Compound, System, Functional, Remark, Result
amorphous In-Ga oxide (In:Ga = 2:1), "O atom (bonded to 2 In and 2 Ga; 3.10 Å from the defect) at an O vacancy (charge +2; the missing O was bonded to 2 In and 1 Ga; nearest metals In at 2.2 Å, In at 2.2 Å, Ga at 2.9 Å, In at 3.1 Å and Ga at 3.2 Å)", HSE06 on r2SCAN geometries, such values missed their lab check; a learned potential made the glass, nuclear quadrupole coupling constant C_Q of ¹⁷O 4.60 MHz
amorphous In-Ga mixed oxide with a molar In-to-Ga ratio of 1:5, "O atom (bonded to 1 In and 2 Ga; 2.78 Å from the defect) at an O vacancy holding one H (charge -1; as H on metal; the missing O was bonded to 1 In and 2 Ga; nearest metals Ga at 1.7 Å, In at 1.8 Å, Ga at 2.2 Å, Ga at 3.2 Å and Ga at 3.3 Å)", LAK on r2SCAN geometries, "such values missed their lab check; a learned potential made the glass; metals trap two of the electrons, and in HSE06 such forms are almost never as stable as charge +1", nuclear quadrupole coupling constant C_Q of ¹⁷O 5.65 MHz
amorphous In-Ga-Zn oxide (In:Ga:Zn = 5:1:6), "O atom (bonded to 3 In and 1 Zn; 3.23 Å from the defect) at an O vacancy holding one H (charge -1; as H on metal; the missing O was bonded to 4 Zn; nearest metals Zn at 1.8 Å, Zn at 1.9 Å, Zn at 2.1 Å, Zn at 2.1 Å and Ga at 3.5 Å)", HSE06 on r2SCAN geometries, "such values missed their lab check; a learned potential made the glass; it may ionize in a larger cell; metals trap two of the electrons, and in HSE06 such forms are almost never as stable as charge +1; the sign means little, as η is near 1", nuclear quadrupole coupling constant C_Q of ¹⁷O 1.60 MHz
"amorphous mixed oxide of indium, gallium and zinc in the atomic proportions 2:1:1", "O atom (bonded to 1 In, 1 Ga and 1 Zn; 2.47 Å from the defect) at an O vacancy with one H 2.9 Å away (charge -1; as H on metal; the missing O was bonded to 2 In, 1 Ga and 1 Zn; the metals nearest to the vacant site are Ga at 1.6 Å, In at 1.9 Å, Zn at 2.3 Å, In at 2.3 Å and Zn at 3.0 Å)", r²SCAN, "such values missed their lab check; a learned potential made the glass; it may ionize in a larger cell; metals trap two of the electrons, and in HSE06 such forms are almost never as stable as charge +1", nuclear quadrupole coupling constant C_Q of ¹⁷O 5.73 MHz; EFG tensor asymmetry 0.51
amorphous In-Ga oxide (In:Ga = 1:2), "O atom (bonded to 1 In and 3 Ga at 1.86 to 2.39 Å), defect-free, quenched sample 7", r2SCAN with semicore states, such values missed their lab check; a learned potential made the glass, nuclear quadrupole coupling constant C_Q of ¹⁷O 3.78 MHz
"amorphous mixed oxide of indium, gallium and zinc in the atomic proportions 4:1:1", "O atom (bonded to 2 Ga and 1 Zn at 1.85 to 1.86 Å), defect-free, quenched sample 7", LAK on r2SCAN geometries, such values missed their lab check; a learned potential made the glass, nuclear quadrupole coupling constant C_Q of ¹⁷O 4.51 MHz
amorphous Ga-Zn mixed oxide with a molar Ga-to-Zn ratio of 1:1, "O atom (bonded to 2 Ga and 1 Zn; 2.87 Å from the defect) at an O vacancy (charge +2; the missing O was bonded to 2 Ga and 1 Zn; nearest metals Ga at 3.0 Å, Zn at 3.0 Å, Ga at 3.0 Å, Ga at 3.0 Å and Ga at 3.7 Å)", HSE06 on r2SCAN geometries, such values missed their lab check; a learned potential made the glass; includes a lasting rearrangement of the glass, nuclear quadrupole coupling constant C_Q of ¹⁷O 4.08 MHz
amorphous Ga-Zn oxide (Ga:Zn = 2:1), "O atom (bonded to 1 Ga and 2 Zn at 1.85 to 1.99 Å), defect-free, quenched sample 8", LAK on r2SCAN geometries, such values missed their lab check; a learned potential made the glass, nuclear quadrupole coupling constant C_Q of ¹⁷O -3.12 MHz
"amorphous mixed oxide of indium, gallium and zinc in the atomic proportions 2:3:1", "O atom (bonded to 2 Ga and 1 Zn; 3.37 Å from the defect) at interstitial H (charge -1; as a hydroxyl; nearest metals Ga at 2.3 Å, Zn at 2.5 Å, Zn at 2.8 Å, Ga at 2.9 Å and In at 2.9 Å)", r²SCAN, "such values missed their lab check; a learned potential made the glass; it may ionize in a larger cell; metals trap two of the electrons, and in HSE06 such forms are almost never as stable as charge +1", nuclear quadrupole coupling constant C_Q of ¹⁷O 5.94 MHz; EFG tensor asymmetry 0.22
amorphous In-Ga-Zn oxide (In:Ga:Zn = 1:1:2), "O atom (neighbours Zn at 1.96 Å (which has 3 O), Ga at 2.03 Å (3 O), In at 2.13 Å (5 O), Zn at 2.19 Å (4 O); 2.96 Å from the defect) at an O vacancy (charge 0; the missing O was bonded to 2 In, 1 Ga and 1 Zn; nearest metals Ga at 1.6 Å, In at 1.9 Å, Zn at 2.3 Å, In at 2.7 Å and Ga at 3.0 Å)", r²SCAN, "such values missed their lab check; a learned potential made the glass; includes a lasting rearrangement of the glass; the sign means little, as η is near 1", nuclear quadrupole coupling constant C_Q of ¹⁷O 3.47 MHz; EFG tensor asymmetry 0.90
amorphous In-Ga oxide (In:Ga = 1:1), "O atom (bonded to 2 In and 2 Ga at 2.01 to 2.11 Å), defect-free, quenched sample 6", r2SCAN with semicore states, such values missed their lab check; a learned potential made the glass, nuclear quadrupole coupling constant C_Q of ¹⁷O 2.18 MHz
amorphous Ga-Zn mixed oxide with a molar Ga-to-Zn ratio of 1:2, "O atom (bonded to 1 Ga and 3 Zn; 3.75 Å from the defect) at an O vacancy holding one H (charge -1; as H on metal; the missing O was bonded to 1 Ga and 3 Zn; nearest metals Ga at 1.7 Å, Zn at 1.9 Å, Zn at 2.1 Å, Zn at 2.3 Å and Ga at 3.5 Å)", r²SCAN, "such values missed their lab check; a learned potential made the glass; metals trap two of the electrons, and in HSE06 such forms are almost never as stable as charge +1", nuclear quadrupole coupling constant C_Q of ¹⁷O -2.07 MHz; EFG tensor asymmetry 0.44
amorphous In-Ga-Zn oxide (In:Ga:Zn = 1:3:2), "O atom (bonded to 2 Ga and 1 Zn; 3.43 Å from the defect) at an O vacancy holding one H (charge -1; as H on metal; the missing O was bonded to 2 In, 1 Ga and 1 Zn; nearest metals Ga at 2.1 Å, In at 2.2 Å, Zn at 2.2 Å, In at 2.4 Å and Zn at 3.2 Å)", HSE06 on r2SCAN geometries, "such values missed their lab check; a learned potential made the glass; it may ionize in a larger cell; metals trap two of the electrons, and in HSE06 such forms are almost never as stable as charge +1; the sign means little, as η is near 1", nuclear quadrupole coupling constant C_Q of ¹⁷O -3.12 MHz
"amorphous mixed oxide of indium, gallium and zinc in the atomic proportions 1:4:1", "O atom (bonded to 1 In, 2 Ga and 1 Zn; 3.37 Å from the defect) at an O vacancy (charge +2; the missing O was bonded to 3 In and 1 Ga; nearest metals In at 2.4 Å, In at 2.5 Å, In at 2.5 Å, Ga at 2.5 Å and Ga at 3.2 Å)", LAK on r2SCAN geometries, such values missed their lab check; a learned potential made the glass; includes a lasting rearrangement of the glass, nuclear quadrupole coupling constant C_Q of ¹⁷O 4.04 MHz
amorphous In-Zn mixed oxide with a molar In-to-Zn ratio of 1:2, "O atom (bonded to 2 In and 2 Zn at 1.98 to 2.22 Å), defect-free, quenched sample 6", r2SCAN with semicore states, "such values missed their lab check; a learned potential made the glass; the sign means little, as η is near 1", nuclear quadrupole coupling constant C_Q of ¹⁷O -2.59 MHz
"amorphous mixed oxide of indium, gallium and zinc in the atomic proportions 1:1:4", "O atom (bonded to 3 In and 1 Ga; to 2 In and 1 Ga without the defect; 2.43 Å from the defect) at an O vacancy (charge +2; the missing O was bonded to 1 Ga and 3 Zn; nearest metals Ga at 1.8 Å, Zn at 2.0 Å, Zn at 2.3 Å, Zn at 2.5 Å and Ga at 2.9 Å)", r²SCAN, such values missed their lab check; a learned potential made the glass, nuclear quadrupole coupling constant C_Q of ¹⁷O -4.53 MHz; EFG tensor asymmetry 0.62